First-principles data

OFR2 predicts that Fe<sub>4</sub>Pt<sub>4</sub>Ni in I4/mmm, tetragonal (remark: doubtful: it includes the strain energy of another functional's geometry) has a formation enthalpy of -0.13 eV per atom. SG4 predicts that GaAlP<sub>2</sub> in R-3m, rhombohedral has a formation enthalpy of -0.23 eV per atom. HSE06+D3(BJ) predicts that a freestanding sheet of MoReS<sub>3</sub>Te in Pm, monoclinic (1-layer-thick film) (remark: doubtful: it includes the strain energy of another functional's geometry) has a formation enthalpy of -0.39 eV per atom. optB88-vdW gives Hf<sub>3</sub>MoRu<sub>2</sub> in P4/mmm, tetragonal (remark: doubtful: it includes the strain energy of another functional's geometry) a formation enthalpy of -0.61 eV per atom. PBEsol predicts that Ti4CoCu3 in I4mm has a formation enthalpy of -0.15 eV per atom. PBEsol gives ScCu3Ga2 in P63/mmc a formation enthalpy of -0.33 eV per atom. PBEsol gives MgIn4GaO8 in R3m a formation enthalpy of -1.78 eV per atom. BLYP+D3(BJ) gives Ba<sub>4</sub>ZnCdAs<sub>2</sub>Sb<sub>2</sub> in Cm, monoclinic (remark: doubtful: it includes the strain energy of another functional's geometry) a formation enthalpy of -1.04 eV per atom. r2SCAN gives In<sub>3</sub>GaAs<sub>2</sub>SbP in C2, monoclinic a formation enthalpy of -0.33 eV per atom. PBEsol predicts that Co<sub>2</sub>Cu<sub>3</sub>NiAl<sub>6</sub> in Pm, monoclinic has a formation enthalpy of -0.44 eV per atom. PBEsol gives Ba<sub>5</sub>CaMg<sub>4</sub> in P4/mmm, tetragonal a formation enthalpy of -0.05 eV per atom. MACE-MPA-0 (machine-learned potential) gives In<sub>2</sub>AlAs<sub>3</sub> in P-3m1, trigonal a formation enthalpy of -0.10 eV per atom. HSE06 gives HfNb<sub>2</sub>Si<sub>2</sub> in P4/mbm, tetragonal (remark: doubtful: it includes the strain energy of another functional's geometry) a formation enthalpy of -0.86 eV per atom. r²SCAN+rVV10 predicts that TiNi2CuAl2 in Amm2 (remark: doubtful: it includes the strain energy of another functional's geometry) has a formation enthalpy of -0.42 eV per atom. r²SCAN+SOC predicts that Au<sub>2</sub>Ag in I4/mmm, tetragonal has a formation enthalpy of -0.05 eV per atom. PBEsol predicts that ZrTaSi<sub>2</sub>C<sub>4</sub> in P1, triclinic has a formation enthalpy of -0.04 eV per atom.